Computed values

Q: What does r²SCAN+rVV10 give for Ca/Ge co-substituted wurtzite GaN with cation-site fractions of 12.5% Ca and 12.5% Ge (stress-free, one quasi-random Ga36Ca6Ge6N48 cell)?
A: The ECN of Ga is 3.9, the average first-shell bond length of Ga is 1.948 Å, the ECN of Ge is 3.9, the average first-shell bond length of Ge is 1.886 Å, the ECN of Ca is 4.0 and the average first-shell bond length of Ca is 2.248 Å.

Q: What does r²SCAN+rVV10 give for Be/Hf co-substituted wurtzite GaN with cation-site fractions of 16.7% Be and 16.7% Hf (stress-free, one quasi-random Ga32Be8Hf8N48 cell)?
A: The ECN of Ga is 4.0, the average first-shell bond length of Ga is 1.948 Å, the ECN of Be is 3.8, the average first-shell bond length of Be is 1.814 Å, the ECN of Hf is 4.0 and the average first-shell bond length of Hf is 2.043 Å.